HfSnPtSe3S3 (space group No. 1) by rVV10 (remark: doubtful: the cell and its end members may not have kept one structure) => mixing enthalpy with respect to P312 HfSnPtS6 and P312 HfSnPtSe6 -4.025 meV atom⁻¹